Simulation summary

crystal	case	method	remark	mean Born effective charge on La atoms [e]	mean Born effective charge on Hf atoms [e]	mean Born effective charge on O atoms [e]	mean Born effective charge on H atoms [e]
tetragonal (P42/nmc) HfO2 with La on 3.12% of the cation sites and H on 1.56% of the anion sites	stress-free, one quasi-random Hf31LaO63H cell	r²SCAN+rVV10	the tetragonal cell is distorted, and is tetragonal only on average; the cell is held, and may deform if free	4.22	5.24	-2.63	-0.96